First-principles data

DD-RSH-CAM gives the point defect Nb_Hf in monoclinic hafnium(IV) oxide in P2_1/c, no. 14 (remark: less sure for a partly filled d or f shell; a charge may not be stable; this method missed its lab check) a transition level above valence band (-1/-2) of 6.74 eV and a transition level below conduction band (-1/-2) of 0.04 eV.
dielectric-dependent range-separated hybrid r²SCAN gives an adatom of Au on the S face on free-standing monolayer MoSSe (Janus 2H) (remark: such values missed their lab check) a transition level above valence band (+1/0) of 1.02 eV, a transition level below conduction band (+1/0) of 1.57 eV, a transition level relative to the vacuum level (+1/0) of -5.31 eV, a transition level above valence band (0/-1) of 2.41 eV, a transition level below conduction band (0/-1) of 0.18 eV and a transition level relative to the vacuum level (0/-1) of -3.92 eV.
r²SCAN+rVV10+SOC gives interstitial H inside the layer in free-standing monolayer 2H-WS2 (remark: depends on the cell's size; the same atoms are lower as another defect; such values missed their lab check) a transition level above valence band (0/-1) of 1.97 eV, a transition level below conduction band (0/-1) of -0.26 eV and a transition level relative to the vacuum level (0/-1) of -3.75 eV.
DD-RSH-CAM gives the point defect N_i in zinc-blende Ge0.5Si0.5 (remark: a lower state may be missing; this method missed its lab check) a transition level above valence band (+1/0) of 0.33 eV, a transition level below conduction band (+1/0) of 0.68 eV, a transition level above valence band (0/-1) of 0.59 eV and a transition level below conduction band (0/-1) of 0.41 eV.
HSE gives freestanding 1T-SnSe2 monolayer with one Se adatom (remark: such values missed their lab check) a transition level above valence band (+2/0) of 0.43 eV, a transition level below conduction band (+2/0) of 1.09 eV and a transition level relative to the vacuum level (+2/0) of -6.14 eV.
DD-RSH-CAM predicts that the point defect Fe_i in α-aluminum(III) oxide (remark: a lower state may be missing; less sure for a partly filled d or f shell; the host's gap may be too wide; this method missed its lab check) has a transition level above valence band (+3/+2) of 3.25 eV, a transition level below conduction band (+3/+2) of 6.73 eV, a transition level above valence band (+2/+1) of 6.73 eV, a transition level below conduction band (+2/+1) of 3.25 eV, a transition level above valence band (+1/-1) of 8.91 eV and a transition level below conduction band (+1/-1) of 1.07 eV.
HSE predicts that the point defect Ce_Ti in rutile titanium(IV) oxide (remark: less sure for a partly filled d or f shell; a charge may not be stable; the host's gap is unsure; not checked against measurements) has a transition level above valence band (+2/0) of 0.29 eV and a transition level below conduction band (+2/0) of 3.12 eV.
r²SCAN with HSE06 band edges predicts that the point defect W_i in monoclinic zirconium(IV) oxide (remark: a lower state may be missing; spin-orbit coupling matters here, and is left out; less sure for a partly filled d or f shell; the host's gap may be too narrow) has a transition level above valence band (+3/+2) of 3.13 eV, a transition level below conduction band (+3/+2) of 2.08 eV, a transition level above valence band (+2/+1) of 3.62 eV, a transition level below conduction band (+2/+1) of 1.59 eV, a transition level above valence band (+1/0) of 4.14 eV and a transition level below conduction band (+1/0) of 1.07 eV.